Simulation summary

SevenNet-0 (machine-learned potential) predicts that CuO3Zn2 [P3m1] has a lowest optical phonon at the zone centre (negative if imaginary) of 38.13 cm⁻¹.